DFT results

Crystal & Case & Theory & Remark & Result \\
\hline
amorphous oxide with a metal composition of In:Ga:Zn = 2:1:1 & In atom (bonded to 6 O; 3.99 Å from the defect) at an O vacancy holding one H (charge -1; as H on metal; the missing O was bonded to 2 In and 1 Ga; nearest metals In at 2.0 Å, In at 2.1 Å, Ga at 2.1 Å, Zn at 2.7 Å and Zn at 3.2 Å) & HSE06 on r²SCAN geometries & such values missed their lab check, which had only other elements; a learned potential made the glass; it may ionize in a larger cell; metals trap two of the electrons, and in HSE06 such forms are almost never as stable as charge +1 & C_Q (e²qQ/h) of ¹¹⁵In -157 MHz \\
amorphous In-Ga-Zn oxide (In:Ga:Zn = 1:1:4) & In atom (bonded to 6 O; 2.70 Å from the defect) at an O vacancy holding two H (charge +2; as one H on metal and a hydroxyl; the missing O was bonded to 2 In and 2 Zn; nearest metals In at 1.9 Å, Zn at 2.1 Å, Zn at 2.2 Å, Ga at 3.1 Å and In at 3.2 Å) & HSE06 on r²SCAN geometries & such values missed their lab check, which had only other elements; a learned potential made the glass; the sign means little, as η is near 1 & C_Q (e²qQ/h) of ¹¹⁵In 243 MHz \\
amorphous oxide with a metal composition of In:Ga:Zn = 2:3:1 & In atom (bonded to 6 O at 2.10 to 2.59 Å), defect-free, quenched sample 3 & r2SCAN & such values missed their lab check, which had only other elements; a learned potential made the glass & C_Q (e²qQ/h) of ¹¹⁵In -196 MHz; electric field gradient asymmetry parameter 0.15 \\
amorphous In-Ga mixed oxide with a molar In-to-Ga ratio of 3:1 & In atom (bonded to 5 O; to 6 O without the defect; 2.41 Å from the defect) at an O vacancy holding one H (charge +1; as H on metal; the missing O was bonded to 3 In and 1 Ga; nearest metals Ga at 2.0 Å, In at 2.1 Å, In at 2.2 Å, In at 2.4 Å and In at 3.6 Å) & HSE06 on r²SCAN geometries & such values missed their lab check, which had only other elements; a learned potential made the glass & C_Q (e²qQ/h) of ¹¹⁵In -132 MHz \\
amorphous In-Zn oxide (In:Zn = 2:1) & In atom (bonded to 5 O; 3.68 Å from the defect) at an O vacancy (charge 0; the missing O was bonded to 3 In and 1 Zn; nearest metals In at 2.0 Å, In at 2.1 Å, In at 2.5 Å, Zn at 2.8 Å and In at 3.0 Å) & r2SCAN & such values missed their lab check, which had only other elements; a learned potential made the glass; it may ionize in a larger cell & C_Q (e²qQ/h) of ¹¹⁵In 191 MHz; electric field gradient asymmetry parameter 0.69 \\
amorphous In$_{2}$O$_{3}$ & In atom (bonded to 5 O at 2.07 to 2.20 Å) (the higher in coupling of 2 such), defect-free, quenched sample 6 & HSE06 on r²SCAN geometries & such values missed their lab check, which had only other elements; a learned potential made the glass & C_Q (e²qQ/h) of ¹¹⁵In -185 MHz \\
amorphous In-Ga mixed oxide with a molar In-to-Ga ratio of 1:1 & In atom (bonded to 5 O; 3.44 Å from the defect) at interstitial H (charge -1; as a hydroxyl; nearest metals Ga at 2.4 Å, In at 2.7 Å, In at 2.8 Å, Ga at 3.0 Å and Ga at 3.1 Å) & LAK on r²SCAN geometries & such values missed their lab check, which had only other elements; a learned potential made the glass; it may ionize in a larger cell; metals trap two of the electrons, and in HSE06 such forms are almost never as stable as charge +1 & C_Q (e²qQ/h) of ¹¹⁵In 169 MHz \\
amorphous In-Ga-Zn oxide (In:Ga:Zn = 3:1:2) & In atom (bonded to 6 O; 3.86 Å from the defect) at an O vacancy holding one H (charge -1; as H on metal; the missing O was bonded to 1 In and 2 Zn; nearest metals Zn at 1.8 Å, Zn at 2.0 Å, In at 2.1 Å, In at 3.3 Å and Ga at 3.4 Å) & LAK on r²SCAN geometries & such values missed their lab check, which had only other elements; a learned potential made the glass; it may ionize in a larger cell; metals trap two of the electrons, and in HSE06 such forms are almost never as stable as charge +1 & C_Q (e²qQ/h) of ¹¹⁵In -118 MHz \\
amorphous In-Ga mixed oxide with a molar In-to-Ga ratio of 2:1 & In atom (bonded to 6 O at 2.12 to 2.34 Å), defect-free, quenched sample 8 & r2SCAN & such values missed their lab check, which had only other elements; a learned potential made the glass & C_Q (e²qQ/h) of ¹¹⁵In -218 MHz; electric field gradient asymmetry parameter 0.31 \\
amorphous oxide with a metal composition of In:Ga:Zn = 3:2:1 & In atom (bonded to 5 O; 3.67 Å from the defect) at interstitial H (charge +1; as a hydroxyl; nearest metals In at 2.5 Å, Zn at 2.5 Å, Zn at 2.8 Å, In at 2.9 Å and In at 3.0 Å) & LAK on r²SCAN geometries & such values missed their lab check, which had only other elements; a learned potential made the glass & C_Q (e²qQ/h) of ¹¹⁵In -229 MHz \\
amorphous oxide with a metal composition of In:Ga:Zn = 10:1:1 & In atom (bonded to 5 O; 3.11 Å from the defect) at an O vacancy with one H 2.1 Å away (charge -1; as H on metal; the missing O was bonded to 3 In and 1 Zn; the metals nearest to the vacant site are In at 1.6 Å, In at 1.8 Å, Zn at 2.4 Å, In at 2.8 Å and In at 3.5 Å) & HSE06 on r²SCAN geometries & such values missed their lab check, which had only other elements; a learned potential made the glass; it may ionize in a larger cell; metals trap two of the electrons, and in HSE06 such forms are almost never as stable as charge +1 & C_Q (e²qQ/h) of ¹¹⁵In 327 MHz \\
amorphous oxide with a metal composition of In:Ga:Zn = 4:2:3 & In atom (bonded to 5 O and 1 H; to 5 O without the defect; 2.05 Å from the defect) at an O vacancy with one H 3.5 Å away (charge -1; as H on metal; the missing O was bonded to 3 In and 1 Zn; the metals nearest to the vacant site are In at 1.9 Å, In at 2.2 Å, In at 2.2 Å, In at 2.4 Å and Zn at 2.9 Å) & r2SCAN & such values missed their lab check, which had only other elements; a learned potential made the glass; it may ionize in a larger cell; metals trap two of the electrons, and in HSE06 such forms are almost never as stable as charge +1 & C_Q (e²qQ/h) of ¹¹⁵In 269 MHz; electric field gradient asymmetry parameter 0.43 \\
amorphous oxide with a metal composition of In:Ga:Zn = 3:1:1 & In atom (bonded to 5 O; to 6 O without the defect; 2.65 Å from the defect) at an O vacancy (charge +2; the missing O was bonded to 4 In; nearest metals In at 2.2 Å, In at 2.5 Å, In at 2.6 Å, In at 2.7 Å and In at 3.1 Å) & r2SCAN & such values missed their lab check, which had only other elements; a learned potential made the glass; the sign means little, as η is near 1 & C_Q (e²qQ/h) of ¹¹⁵In 203 MHz; electric field gradient asymmetry parameter 0.90 \\
amorphous In-Zn mixed oxide with a molar In-to-Zn ratio of 1:1 & In atom (bonded to 6 O at 2.09 to 2.27 Å), defect-free, quenched sample 7 & r2SCAN & such values missed their lab check, which had only other elements; a learned potential made the glass & C_Q (e²qQ/h) of ¹¹⁵In 163 MHz; electric field gradient asymmetry parameter 0.34 \\
amorphous oxide with a metal composition of In:Ga:Zn = 5:1:3 & In atom (bonded to 5 O and 1 H; to 5 O without the defect; 2.00 Å from the defect) at interstitial H (charge -1; as H on metal; nearest metals In at 1.8 Å, In at 2.0 Å, Zn at 2.5 Å, Zn at 2.7 Å and In at 2.9 Å) & HSE06 on r²SCAN geometries & such values missed their lab check, which had only other elements; a learned potential made the glass; usually not the lowest form at this charge & C_Q (e²qQ/h) of ¹¹⁵In 204 MHz \\
amorphous InGaZnO4 (cooled at 3 K/ps) & In atom (bonded to 6 O; 3.58 Å from the defect) at an O vacancy holding one H (charge -1; as H on metal; the missing O was bonded to 2 Ga and 2 Zn; nearest metals Ga at 1.6 Å, Zn at 1.7 Å, Zn at 2.0 Å, Ga at 2.5 Å and Zn at 3.4 Å) & LAK on r²SCAN geometries & such values missed their lab check, which had only other elements; a learned potential made the glass; it may ionize in a larger cell; metals trap two of the electrons, and in HSE06 such forms are almost never as stable as charge +1 & C_Q (e²qQ/h) of ¹¹⁵In 150 MHz \\
amorphous oxide with a metal composition of In:Ga:Zn = 4:1:1 & In atom (with a share of the trapped electrons; neighbours O at 2.05, 2.18 and 2.24 Å; nearest metal In at 2.69 Å; 2.12 Å from the defect) at an O vacancy holding one H (charge -1; as H on metal; the missing O was bonded to 4 In; nearest metals In at 1.8 Å, In at 2.1 Å, In at 2.5 Å, In at 2.5 Å and Ga at 3.4 Å) & LAK on r²SCAN geometries & such values missed their lab check, which had only other elements; a learned potential made the glass; it may ionize in a larger cell; metals trap two of the electrons, and in HSE06 such forms are almost never as stable as charge +1 & C_Q (e²qQ/h) of ¹¹⁵In -415 MHz; electric field gradient asymmetry parameter 0.34 \\
amorphous In-Zn mixed oxide with a molar In-to-Zn ratio of 1:2 & In atom (bonded to 6 O; 3.64 Å from the defect) at interstitial H (charge +1; as a hydroxyl; nearest metals Zn at 2.4 Å, Zn at 2.5 Å, Zn at 2.6 Å, Zn at 2.7 Å and In at 2.7 Å) & LAK on r²SCAN geometries & such values missed their lab check, which had only other elements; a learned potential made the glass & C_Q (e²qQ/h) of ¹¹⁵In 95 MHz \\
amorphous In-Zn mixed oxide with a molar In-to-Zn ratio of 5:1 & In atom (bonded to 4 O; 3.77 Å from the defect) at interstitial H (charge +1; as a hydroxyl; nearest metals Zn at 2.3 Å, In at 2.4 Å, In at 2.4 Å, In at 2.6 Å and In at 3.7 Å) & HSE06 on r²SCAN geometries & such values missed their lab check, which had only other elements; a learned potential made the glass & C_Q (e²qQ/h) of ¹¹⁵In 194 MHz \\
amorphous In-Zn mixed oxide with a molar In-to-Zn ratio of 1:5 & In atom (bonded to 6 O; 3.05 Å from the defect) at an O vacancy (charge +2; the missing O was bonded to 4 Zn; nearest metals Zn at 1.7 Å, Zn at 2.4 Å, Zn at 2.7 Å, Zn at 2.9 Å and In at 3.1 Å) & LAK on r²SCAN geometries & such values missed their lab check, which had only other elements; a learned potential made the glass; includes a lasting rearrangement of the glass & C_Q (e²qQ/h) of ¹¹⁵In 117 MHz \\